[r²SCAN] O vacancy near the interface of the (001) face of monoclinic ZrO2 on amorphous SiO2, depth 1.8 Å into m-ZrO2 measured from interface 2, 3 Zr neighbours (remark: one site in one model; the same calculation in HSE06 missed its lab check): effective correlation energy U (charge 0) = 0.89 eV